Simulation summary

Calculations on Mn substituting for Al at the Σ7 (321)[-111] symmetric tilt grain boundary in CsCl-type NiAl (3.26 solute atoms per nm²) with DFT-r2SCAN yield a d_min(Mn-Ni) of 2.47 Å, a d_min(Mn-Al) of 2.67 Å, a Bader charge on the manganese solute of 0.63 e, an expansion normal to the boundary relative to the clean boundary of 0.01 Å and a local magnetic moment on the Mn solute of 3.82 Bohr magnetons.